Ta2NbAl2 in P4/mbm was studied in r²SCAN+SOC (remark: doubtful: it includes the strain energy of another functional's geometry), where its formation energy equals -0.27 eV/atom.
Within DFT-LDA, Zr8CuNiGa2 in P422 is found to have a formation energy of -0.36 eV/atom.
Within r2SCAN meta-GGA, CdGa2SnO6 in C2/c is found to have a formation energy of -1.80 eV/atom.
Li5Sc3 in Cmmm was studied in PET-OMAD-S (machine-learned potential), where its formation energy equals 0.23 eV/atom.
Zr2InAl in Pmmm was studied in HSE06 hybrid DFT (remark: doubtful: it includes the strain energy of another functional's geometry), where its formation energy equals -0.44 eV/atom.
Within HSE06 hybrid DFT, Ta2CrSe6 in C2/m (remark: doubtful: it includes the strain energy of another functional's geometry) is found to have a formation energy of -0.85 eV/atom.
Within r²SCAN+SOC, Zr7TaC4N4 in Pm is found to have a formation energy of -1.32 eV/atom.
Within DFT (PBEsol), Au6Ag2Zn3 in C2/m is found to have a formation energy of -0.14 eV/atom.
Within DFT (PBEsol), CsRbNaYCl6 in F-43m is found to have a formation energy of -2.17 eV/atom.
Hf4S5SeTe2 in Pm was studied in SevenNet-l3i5 (machine-learned potential) (remark: doubtful: it includes the strain energy of another functional's geometry), where its formation energy equals -1.36 eV/atom.
Within r2SCAN meta-GGA, ScAu5 in P-62m is found to have a formation energy of -0.42 eV/atom.
Zr5Ti3Co2Ag6 in I4mm was studied in r²SCAN+rVV10 (remark: doubtful: it includes the strain energy of another functional's geometry), where its formation energy equals -0.05 eV/atom.
NiPdSi in P-62m was studied in r2SCAN meta-GGA, where its formation energy equals -0.48 eV/atom.
Within HSE06 hybrid DFT, V2Ni8AlGa in P-1 is found to have a formation energy of -0.23 eV/atom.
Within r2SCAN meta-GGA, Sb2OS2 in C2/m is found to have a formation energy of -0.70 eV/atom.
Hf2ZnIn in P4/mmm was studied in MS-PBEl (remark: doubtful: it includes the strain energy of another functional's geometry), where its formation energy equals -0.21 eV/atom.